1. SnSi3Ge4 [Cm], neutral Ge vacancy (site 8 of 8), 48-atom cell: rSCAN total magnetization of the cell 0.011 μ_B, highest spin magnetic moment among all atomic sites 0.001 μ_B
2. β-Ge3N4 [P63/m], (0001) surface, 7.8 Å film: r2SCAN VBM depth below vacuum 6.2 eV
3. TiCu [P-6m2], (11-20) surface, 7.9 Å film: PBEsol nearest-neighbor distance averaged over all atoms 2.448 angstrom, film thickness t from the outermost nuclear positions 6.828 angstrom, minimum atomic pair distance r_min 2.380 angstrom
4. In2GaAsSb2(11-20) surface [#156], 8.8 Å thick film: r2SCAN conduction band minimum below the vacuum level 3.9 eV
5. NbMoN2 [#156]: PBE DOS near EF (about ±0.4 eV) 0.336 states/eV per atom
6. InAlNSb [P3m1], (11-20) surface, 5.8 Å film: PET-OMat-S (machine-learned potential) specific surface energy 0.3 J m-2
7. scandium oxide(11-20) surface [#148], 8.1 Å thick film: PBE conduction band minimum below the vacuum level 2.5 eV
8. LuYO3(11-20) surface [#156], 3.6 Å thick film: HSE06@PBE theoretical smallest direct gap 4.595 eV
9. RuNiGeSi [#4]: HSE03 theoretical HOMO-LUMO gap 0.035 eV
10. FeCoNi(001) surface [#10], 12.2 Å thick film: PBE DOS near EF (about ±0.2 eV) 0.926 states/eV per atom, spin polarization near EF -67.45 %, highest spin magnetic moment among all atomic sites 2.864 μ_B
11. CdBiS2Br(110) surface [#12], 7.8 Å thick film: LDA theoretical smallest direct gap 1.913 eV
12. Na2HfWO6 [#148]: PBE crystallographic density Dx 6.793 g/cm3, nearest-neighbor distance averaged over all atoms 2.049 angstrom, lattice parameter a 5.567 angstrom, cell length c 13.78 angstrom, mean nearest-neighbour (NN) distance of sodium for a coordination number of 3 2.435 angstrom
13. cesium hydrogen selenate [#14]: mBJ theoretical bandgap 6.3 eV
14. HgZnSSe(11-20) surface [#156], 8.0 Å thick film: r2SCAN+D3(BJ) theoretical smallest direct gap 1.684 eV
15. ScIn2GaO6 [#146]: WC direction-averaged hole mass mh (harmonic mean) 1.579 m_e, ΔE_mix vs. R3 ScIn3O6 and R3 ScGa3O6 13.58 meV/atom
16. NbSSe [#156], neutral S vacancy defect (VS) (site 1 of 4), calculated in a cell of 36 atoms: PBE+D3(BJ) mean outward displacement of first-shell atoms from the defect site 0.236 angstrom, max. displacement of host atoms 0.455 angstrom